NaYP2S6 [P-1], neutral missing P atom (V_P) (site 1 of 2), cell size N_atoms = 40 by r2SCAN50 => calculated largest energy gap near the Fermi level 4.047 eV, calculated energy separation between the highest filled and lowest empty states 4.047 eV, total spin magnetic moment of the cell 1 Bohr magnetons, largest single-site spin moment (m_max) 0.266 Bohr magnetons
BaTaRhO6 [P312] by r2SCAN+rVV10 => E_form -2.25 eV atom⁻¹
(001) Rh4Pd surface [Immm], t_film = 6.7 Å by DFT (PBEsol) => E_surf 2.85 J/m^2
monoclinic zirconium dioxide, Mg incorporated on the Zr sublattice (Mg_Zr), substituted fraction x = 1/8 by MACE-MPA-0+D3(BJ) (machine-learned potential) => ΔE_sub 6.72 eV
Ag4Sn2Se5 [R-3m] by SCAN+rVV10 (remark: doubtful: it includes the strain energy of another functional's geometry) => E_form -0.11 eV atom⁻¹
ordered NbS0.5Se1.5 [P-6m2], neutral S-on-Se antisite defect (S_Se) (site 3 of 3), 36-atom supercell, elemental reference states by r2SCAN+D3(BJ) => energy of formation -0.47 eV
Cd2HgZn3S6 [Pm] by r2SCAN meta-GGA => a-axis length 6.898 Å, b-axis length 3.968 Å, unit-cell edge length c 9.834 Å, interaxial angle β in the conventional cell 90.12 °
(10-10) Hf2Zr7 surface [P-62m], t_film = 14.9 Å by r2SCAN+SOC => electronic DOS in a window of about ±0.2 eV centered on the Fermi energy 1.261 states/eV per atom
Zr3S5Te, free-standing 2D crystal by TASK => E_vac − E_CBM 4.76 eV
Ca3WN3 [P63/m], O incorporated on the N sublattice (O_N), substituted fraction x = 1/12 by r2SCAN meta-GGA => electronic DOS in a window of about ±0.4 eV centered on the Fermi energy 0.464 states/eV per atom
ScFe4Ga [F-43m], neutral Fe vacancy, 24-atom cell by DFT (PBEsol) => electronic DOS in a window of about ±0.4 eV centered on the Fermi energy 0.944 states/eV per atom, DOS spin polarization near EF -13.85 %, total spin magnetic moment of the cell 22.45 Bohr magnetons, largest single-site spin moment (m_max) 1.728 Bohr magnetons
Ta2W3S8Se2 [P1], Sb incorporated on the Ta sublattice (Sb_Ta) (site 2 of 2), substituted fraction x = 1/4 by rev-vdW-DF2 (remark: doubtful: it includes the strain energy of another functional's geometry) => ΔE_sub 4.84 eV